| Compound | Symmetry | Theory | Average electron effective mass [m_0] |
|---|---|---|---|
| tetragonal FeAuI<sub>4</sub> | I-4 | r²SCAN+U+rVV10 | 5.50 |